Simulation summary

CaI₂ in No. 141
functional: HSE06
theoretical minimum direct band gap: 4.67 eV

Rb₂Co₂O₅ in No. 66
functional: r2SCAN+U
average volume per atom: 20 A^3/atom

MgCoGa2 in Pnma
functional: PBE
magnetic moment per atom: 0.0 μB per atom

Fe₂RuCl₆ in No. 12
functional: r2SCAN+rVV10
average volume per atom: 21 A^3/atom

PdPt₂Cl₆ in No. 14
functional: r2SCAN+rVV10
crystallographic density Dx: 5.97 g cm⁻³
energy above the convex hull of competing phases: 17 meV atom⁻¹
cohesive energy (E_coh): 3.36 eV atom⁻¹

(C₃H₃N₃)₂(I₂) in No. 2
functional: r2SCAN+D4
magnetic moment per atom: 0.0 μB per atom

HfVNiB₆ in No. 51
functional: r2SCAN
average volume per atom: 8 A^3/atom

YCu₂As₂ in No. 139
functional: r2SCAN
average volume per atom: 17 A^3/atom

SrWO4 in I41/amd
functional: HSE06
magnetic moment per atom: 0.0 μB per atom

La₃EuO₄Se₂ in No. 156
functional: PBEsol
f-electron excitation energy to the unoccupied bands in the Hubbard-I approximation: 8.0 eV

Mg₂CoH₅ in No. 129
functional: HSE06
theoretical minimum direct band gap: 2.61 eV

TlSrPbTaO6 in R3
functional: DD-r2SCANH with spin-orbit coupling
theoretical Eg: 2.0 eV

NiMnO2(OH)2 in P21
functional: r2SCAN+U
crystallographic density Dx: 4.84 g cm⁻³
energy above the convex hull of competing phases: 23 meV atom⁻¹

AgAuS in No. 67
functional: HSE06
theoretical minimum direct band gap: 2.64 eV

L10 FeNi in P4/mmm
functional: r2SCAN
max. atomic moment: 2.95 μB
μ0M: 1.84 T
spin polarization ratio at the Fermi energy (absolute value): 55 %
energy by which FM order is favored over the best competing order: 137 meV per magnetic atom
experiment: Fe0.5Ni0.5 (alloy, Fm-3m): ordered moment 2.54 μB (single crystal, for Fe, 300 K, disordered, neutron scattering); FeNi (Fm-3m): saturation magnetisation 1.6 T (300 K, saturation flux density, quasi-static)

Sr₂CuO₂Br₂ in No. 139
functional: HSE06
theoretical Eg: 2.7 eV